We ran PBE on Ge_Al (site 4 of 4) in ordered Al0.875In0.125P0.75As0.25 (C2) (on 1 of 14 sublattice sites) and found that its calculated widest band gap in the vicinity of the Fermi level is 1.085 eV and its calculated HOMO-LUMO gap is 0.000 eV. We ran HSE06@PBE on the (11-20) surface of MgCdTe2 (R3m) (7.0 Å film) and found that its CBM depth below vacuum is 3.42 eV. When ordered Sn0.5Si2.5C (Cm) is calculated with MACE-MPA-0 (machine-learned potential), the V/N is 15.7 Å³/atom. We ran MACE-MPA-0 (machine-learned potential) on neutral V_S (next to 3 W) in NbWS2Se2 (P3m1) (24-atom simulation cell, with respect to the elemental phases) (remark: doubtful: it includes the strain energy of another functional's geometry) and found that its ΔE_f is 3.10 eV. We ran SevenNet-l3i5 (machine-learned potential) on neutral V_Hf in HfMoCN (P3m1) (36-atom simulation cell, with respect to the elemental phases) and found that its ΔE_f is 2.26 eV. When YZnAsO (P4/nmm) is calculated with PBE, the V/N is 17.6 Å³/atom. When a (11-20) slab of ordered Hf0.5Zr0.5 (P-6m2) (t_film = 16.1 Å) is calculated with r²SCAN+rVV10 (remark: doubtful: it includes the strain energy of another functional's geometry), the specific surface energy is 2.07 J m⁻². When ordered Ga0.5Al0.5As0.5Sb0.5 (Pmm2) is calculated with r2SCAN, the lattice parameter a is 4.183 Å, the b lattice parameter is 4.187 Å and the length of lattice vector c is 5.924 Å. When ordered Sn0.5Ge0.5Se (Pmc2_1) is calculated with PET-OMat-S (machine-learned potential) (remark: doubtful: it includes the strain energy of another functional's geometry), the ΔH_f is -0.32 eV atom⁻¹. When neutral V_Cu in intermetallic Mo2CuAl5 (P4/mmm) (32-atom simulation cell, with respect to the elemental phases) is calculated with PBE, the ΔE_f is 1.37 eV. We ran PBE+D3(BJ) on Pb_Sc (9-fold site) in ScSbSeTe2 (Cm) (on 1 of 6 sublattice sites) (remark: doubtful) and found that its total spin moment per cell is 0.455 μ_B and its largest local spin magnetic moment μ_spin is 0.095 μ_B. When neutral Zn_Cd in ordered Cd0.5Zn0.5O (P-4m2) (32-atom simulation cell, with respect to the elemental phases) is calculated with PBE+D3(BJ) (remark: doubtful: it includes the strain energy of another functional's geometry), the ΔE_f is -1.30 eV. When a sheet of HfTaS2Te2 (P2/m) (1 layer) is calculated with PBE, the WF is 4.64 eV. We ran PBE on a (100) slab of vanadium tantalum oxide VTaO4 (Cmmm) (t_film = 13.1 Å) (remark: doubtful: it includes the strain energy of another functional's geometry) and found that its specific surface energy is 0.90 J m⁻². When a slab model of the (0001) surface of silicon nitride (approx. thickness 7 Å, Sb instead of the outermost N) is calculated with LDA, the average nearest-neighbor distance ⟨d_NN⟩ is 1.784 Å, the thickness t measured between outermost atomic centres is 8.553 Å and the distance from a substituted site to the nearest host atom in the film is 2.882 Å. We ran r²SCAN+rVV10 on I substituting for S (site 3 of 4) in ZrTiSe2S2 (P3m1) (1 in 12) and found that its density of states within about 0.4 eV of the Fermi energy is 0.239 states/eV per atom.